According to r²SCAN+rVV10, the reaction Mg(C5H5)2(g) → MgC5H5* + C5H5* (dissociative adsorption; MgC5H5 goes to the Ga atom and C5H5 to the N atom) at two top atoms that face each other across a trough (bare Ga and bare N) on bare GaN(11-20) (periodic surface cell, 1.14 nm²) (remark: crowded by its periodic images; the saddle covers only a later part of the step) has a Mg-Ga distance at the transition state (a bond that the reaction forms) of 2.93 Å, a C-N distance at the transition state (a bond that the reaction forms) of 1.91 Å, a Mg-C distance at the transition state (a bond that the reaction breaks, shortest of 5) of 2.31 Å, a Mg-C distance at the transition state (a bond that the reaction breaks, longest of 5) of 4.45 Å and a lower bound on the transition state's imaginary frequency of 325 cm-1.